{"formula": "Ca2Zn4AlSi3", "sg": "#21", "xc": "DFT (r2SCAN)", "lowest optical phonon at the zone centre (negative if imaginary) [cm⁻¹]": 49.66}
{"formula": "BaRu2SnO6", "sg": "P4/mmm", "xc": "SevenNet-0 (machine-learned potential)", "lowest optical phonon at the zone centre (negative if imaginary) [cm⁻¹]": -159.7}
{"formula": "Cu2CoGaSe4", "sg": "#121", "xc": "MACE-MPA-0 (machine-learned potential)", "lowest optical phonon at the zone centre (negative if imaginary) [cm⁻¹]": 72.87}
{"formula": "TaCuAl", "sg": "#74", "xc": "EAM (force field)", "remark": "doubtful: it relaxed to a cell whose proportions differ from the given one's by over 8%", "lowest optical phonon at the zone centre (negative if imaginary) [cm⁻¹]": -51.42}